DFT results

Formula  Space group  System  Method  Result
CaPt2Au4  I4/mmm  +2.4% uniaxial strain along [110]  HISS  computed band gap 0.00 eV
Br4GePb  C2, no. 5  -  rVV10  volume 33.0 Å³/atom